Simulation summary

| Formula | Case | Functional | Remark | Result |
|---|---|---|---|---|
| a-SiO2 surface with an areal OH density of 4.1 × 10¹⁴ cm⁻² | reaction (O)2Si(OEt)2* + H2O → (O)2Si(OH)(OEt)* + EtOH (co-reactant's ligand exchange; following O-H* + Si(OEt)4 → O-Si(OEt)3* + EtOH and then O-H* + O-Si(OEt)3* → (O)2Si(OEt)2* + EtOH; the grafted Si is bonded to two O of the surface), 1.45 nm² cell | RPBE//r2SCAN+rVV10 | not checked against measurements; one patch of a glass that a learned potential made | energy of adsorption of the unreacted species (exothermic taken as negative) -0.18 eV; E(separated products) − E(separated reactants) 0.01 eV; reaction energy from separated reactants to separated products at the most favorable site found -0.19 eV; reaction energy ΔEr before product desorption, referenced to the separated reactants -0.22 eV; volatile by-product desorption energy 0.23 eV |
| F-terminated bixbyite Y2O3(111) (3.1 F nm⁻²) | ligand transfer F* + SiCl2(CH3)2 → Cl* + SiFCl(CH3)2, which hands Cl to a top Y atom (originally bonded to 3 O and 3 F), 1.94 nm² cell | rev-vdW-DF2//r2SCAN+rVV10 | not checked against measurements; the reagent may bind far more strongly at the surface's O | adsorption energy of the unreacted molecule (negative = exothermic) -0.68 eV |
| Si(100)-(2×1), with one F on each dimer atom | etch step (*Si)SiF3 + Br(g) → *Si• + SiBrF3(g) (Br• breaking the last Si-Si back bond; once the site has reacted with 2 F2), 1.18 nm² cell | r2SCAN+rVV10 | not checked against measurements; without the halogen atom's spin-orbit coupling | adsorption energy of the unreacted molecule (negative = exothermic) -0.17 eV; E_rxn, isolated reactants to isolated products -1.69 eV |
| hydroxylated α-Al2O3(0001), with 15.3 bridging OH per nm² | reaction O-SiMe3* + [AlMe2(OiPr)]2 → O-Al2Me3(OiPr)2* + SiMe4 (inhibitor's displacement; following O-H* + SiMe3(NMe2) → O-SiMe3* + HNMe2; the grafted Si is bonded to one O of the surface), 1.37 nm² cell | RPBE//r2SCAN+rVV10 | not checked against measurements | precursor-state adsorption energy before reaction (negative = bound) 0.49 eV; energy of reaction between isolated reactants and isolated products 0.15 eV; reaction energy at the most stable site found, from separated reactants to separated products -0.22 eV; energy of the adsorbed products relative to the separated reactants, before desorption 0.66 eV; energy of desorption of the gaseous product -0.51 eV |